| Compound | Symmetry | System | Theory | Remark | Surface energy [J/m²] |
|---|---|---|---|---|---|
| LiCuSi2B12 | Pc | (100) surface | DFT (r2SCAN) | may be polar | 2.00 |
| Ta5CuAu4 | Cmmm | (100) surface | DFT (PBEsol) | - | 1.72 |
| InLuF6 (0 1 0) surface | P21/m | - | DFT (r2SCAN) | - | 0.44 |
| In2Zr6P3S6 | R-3 | (0001) surface | DFT (r2SCAN) | - | 0.07 |
| HfCl2 (0001) surface | R3m | - | r2SCAN+rVV10 | - | 0.15 |
| ThY2GeON4 (1 1 1) surface | I4/mcm | - | DFT (r2SCAN) | - | 1.57 |
| Pt14CuGe | R3m | (01-12) surface | DFT (PBEsol) | - | 1.70 |
| Sc7Hf12ZrMo4N24 | C2 | (021) surface | DFT (r2SCAN) | - | 2.08 |
| Ta4Ti3Ba8O24 (01-11) surface | P-3m1 | - | DFT (r2SCAN) | - | 0.95 |
| alpha-MoCs2O4 (0 1 3) surface | - | - | DFT (r2SCAN) | - | 0.23 |
| Sc3As2S (1 0 3) surface | Immm | - | DFT (r2SCAN) | - | 0.69 |
| HgAlSiO5H (0 0 1) surface | Pnma | - | DFT (r2SCAN) | - | 0.93 |
| Al2NiSe (0001) surface | R-3m | spin polarization neglected | DFT (r2SCAN) | - | 0.05 |
| SnZrZn12Ba12S28 (2 1 1) surface | I4/m | - | DFT (r2SCAN) | - | 0.52 |
| TiCd14Te16 (1 0 3) surface | P-42m | - | DFT (r2SCAN) | - | 0.31 |
| Hf8In4N5 | P-3m1 | (0001) surface | DFT (r2SCAN) | - | 0.94 |
| Mn5Ge3 (0001) surface | P63/mcm | - | DFT (r2SCAN) | - | 1.11 |
| Pd2Zr (0 0 1) surface | I4/mmm | - | DFT (r2SCAN) | - | 1.71 |
| Sn2LaSe2I3 (0 1 0) surface | Cmcm | - | DFT (r2SCAN) | - | 0.05 |
| MoK2Te2 (0 1 0) surface | Cmce | - | DFT (r2SCAN) | - | 0.14 |
| ZrNiB2 | Cmcm | (101) surface, no spin | DFT (r2SCAN) | - | 2.83 |
| Be3Ti (10-11) surface | R-3m | - | r2SCAN+rVV10 | - | 2.87 |
| Ta12C7 (0001) surface | P31m | - | DFT (r2SCAN) | - | 2.80 |
| LaCoSi3 | I4mm | (101) surface, no spin | DFT (r2SCAN) | - | 1.43 |